Calculated properties

Calculations on an O atom (bonded to 2 In and 2 Zn at 1.98 to 2.16 Å) in In-Ga-Zn oxide (amorphous, 4:2:3 metal atomic ratio) (no defects, quench #2) with r2SCAN meta-GGA (remark: such values missed their lab check; a learned potential made the glass) yield a C_Q(¹⁷O) of 2.60 MHz and a quadrupolar asymmetry parameter ηQ of 0.37.

With rev-vdW-DF2, we obtain for HCHO adsorbed on Mo(111) (remark: this method missed its lab check) an energy of adsorption (negative = exothermic) of -2.20 eV and a formation energy E_f with respect to gaseous CH4, H2O and H2 of 0.14 eV.

With transition-state theory on r²SCAN-D4//PBE0-D3(BJ), we obtain for the gas-phase reaction Se(SiMe3)2 + NH3 → Se(SiMe3)(NH2) + SiHMe3 (remark: not checked against measurements; a lower saddle may have been missed; the barrier from the reactants' complex may be much higher) a log10 of the reaction frequency per molecule (s⁻¹) in 100 Pa of co-reactant at 200 °C of -37.3, a log10 of the reaction frequency per molecule (s⁻¹) in 100 Pa of co-reactant at 300 °C of -30.2 and a log10 of the reaction frequency per molecule (s⁻¹) in 100 Pa of co-reactant at 400 °C of -25.2.

Calculations on a free pair of neutral vanadium and iridium atoms (b = 0 trajectory on the lowest electronic state found, as a function of relative translational energy) with scalar-relativistic LDA (remark: not checked against measurements) yield a r_min at 300 eV of 0.845 Å, a r_min at 1000 eV of 0.635 Å and a r_min at 3000 eV of 0.456 Å.

Calculations on Re3As7 [Im-3m] (r2SCAN structure) with DFT (PBEsol) yield a Sharvin conductance per unit area through the (001) plane of 0.270 ×10¹⁵ S/m², a Sharvin conductance per unit area through the (110) plane of 0.271 ×10¹⁵ S/m² and a Sharvin conductance per unit area through the (111) plane of 0.273 ×10¹⁵ S/m².

Calculations on a Si atom (bonded to 4 O at 1.61 to 1.65 Å; 1.5 Å into the amorphous SiO2 from the interface at the C face (000-1) of 4H-SiC) in a stack of SiO2 on the basal planes of 4H-SiC with HSE06 ΔSCF (remark: atoms' shifts narrowly missed their lab check; one small model of the interface; the frozen core made Si's shifts 12% too large in test molecules; includes this model's interface dipole) yield a ΔBE(Si 2p) vs. the 4H-SiC interior mean of 2.26 eV.

With optB88-vdW//rev-vdW-DF2, we obtain for Mo(NH2)Cl4* → Mo(HCl)(NH)Cl3* on the Mo/N-terminated β-Mo2N(001) surface (remark: the same calculation in rev-vdW-DF2 missed its lab check) an Ea from the adsorbed reactant of 1.67 eV.

Calculations on the coincidence interface of Mo(110) with Ta-terminated WC-type TaN(0001) (surface cell ratio 15:14, misorientation 0.4°, ε1 = 1.4% and ε2 = -0.7% in TaN) with r²SCAN+rVV10 (remark: the same calculation in r2SCAN missed its lab check; an idealized interface) yield a work of adhesion (W_adh) of 6.46 J m-2.